DFT results

Within HSE06 hybrid DFT, Y₂Si₄CN₆(011) surface [P2₁/c] (top layer Y (out of YN), then N (out of YN) and SiC, from the bulk band edges) is found to have an EA of 0.50 eV.
N on Ge's site in type-II clathrate Ge [Fd-3m] (site 8a at 0.12 0.12 0.12) was studied in r2SCAN with HSE06 band edges, where its N_unpaired (q = +1) equals 0.00 and its N_unpaired (q = 0) equals 1.